DFT results

With PET-OMat-S (machine-learned potential), we obtain for Sb on the Ge site (site 1 of 2) in SnGeSiN4 (Pm, no. 6) (1 out of 4) a ΔE_sub of 2.6 eV.
With r²SCAN, we obtain for Te on the As site in WZ aluminum arsenide (1 out of 24) (remark: doubtful) a ΔE_sub of 1.6 eV.
With PET-OMat-S (machine-learned potential), we obtain for Zn on the Mn site in manganese telluride (P-3m1, no. 164) ((0001)-oriented, in-plane biaxial strain of -3%, 1 of 18 sites doped) a ΔE_sub of 0.0 eV.
With PBE, we obtain for Fe on the Co site in PdCoO2 delafossite (1 out of 7) a ΔE_sub of -0.2 eV.
Calculations on C on the Ge site (next to 4 Ge) in ordered Si0.5Ge0.4Sn0.1 (Imm2, no. 44) (1 out of 20) with PET-OMAD-S (machine-learned potential) yield a ΔE_sub of 1.9 eV.
Calculations on Fe on the Al site (site 3 of 3) in ordered In0.5Al0.5P0.5Sb0.5 (P1, no. 1) (1 out of 6) with optB88-vdW (remark: doubtful) yield a ΔE_sub of 2.1 eV.
With SevenNet-l3i5+D3(BJ) (machine-learned potential), we obtain for Cl on the S site (site 1 of 3) in ordered BeZn2S1.5Se1.5 (P1, no. 1) (1 out of 9) a ΔE_sub of 0.1 eV.
Calculations on Hf on the Ca site in C14 CaMg2 (1 out of 12) with PBEsol (remark: doubtful) yield a ΔE_sub of 1.8 eV.
With rev-vdW-DF2, we obtain for Ga on the Ge site in GeBiSbTe4 (R3m, no. 160) (1 out of 4) a ΔE_sub of -0.1 eV.
With PET-OMAD-S (machine-learned potential), we obtain for Si substituting for As in TaNbAsP (Imm2) (1 in 9) a ΔE_sub of 0.5 eV.
With SevenNet-0 (machine-learned potential), we obtain for S on the N site (site 3 of 3) in Zr6CN3 (R3, no. 146) (1 out of 9) a ΔE_sub of 0.6 eV.
With PBEsol, we obtain for Ge on the Si site in B20 ruthenium monosilicide (1 out of 16) a ΔE_sub of 0.9 eV.